tetragonal Cs₃TlCl₄ (I4/mmm, No. 139) by DFT-r2SCAN → mean electronic relative permittivity 2.649, long-wavelength refractive index (mean over directions) 1.628, birefringence (extraordinary less ordinary index) 0.001
IrPt3 (Pmmm) by OFR2 → density of states within about 0.2 eV of the Fermi level 1.577 states/eV per atom, mean Fermi velocity 3.159 10⁵ m/s